DFT results

HSE06 run on RhThSb (space group F-43m, No. 216) finished: calculated band gap = 1.18 eV
HSE06 run on AgAlTeSe (space group I212121) finished: calculated band gap = 2.05 eV
r²SCAN run on Ca5Y3Mn3Ti5O24 (space group P1) finished: magnetic moment = 0.00 μB per atom
r2SCAN+U run on V2In2O7 (space group C2/m, No. 12) finished: bulk modulus = 133 GPa
r²SCAN run on Cs3SiF7(110) surface (space group P4/mbm, No. 127) finished: surface energy = 0.23 J/m²
r²SCAN run on Ag3Cl2F (space group I4/mmm, No. 139) finished: formation energy = -0.80 eV per atom
r²SCAN run on NiZr3O (space group Cmcm, No. 63) finished: shear modulus = 75 GPa, Young's modulus = 194 GPa
DD-r2SCANH with spin-orbit coupling run on Ga2Si2O7 (space group P2_1/c, No. 14) finished: excess of the least direct gap over the band gap by DD-r2SCANH = 0.04 eV
r²SCAN run on Ni2TiAl (space group Fm-3m) finished: density = 6.40 g/cm³, energy above competing phases = -53 meV/atom, cohesive energy = 5.02 eV/atom, states at Fermi level = 0.83 per eV per atom; vs experiment: density 6.38 g/cm³ (DO3)
G0W0@r2SCAN run on InBiTe (space group Pnma, No. 62), start: r²SCAN finished: least direct gap by G0W0 from r2SCAN = 1.05 eV, excess of the least direct gap over the band gap by G0W0 from r2SCAN = 0.00 eV
r²SCAN run on Ag2Sr5O8 (space group I4/mmm, No. 139) finished: bulk modulus = 99 GPa
derived from r2SCAN and from AFQMC on cohesion (with the RPA's size correction) run on Mg2CaAs2 (space group P-3m1, No. 164) finished: cohesive energy by AFQMC per volume = 0.1407 eV/Å³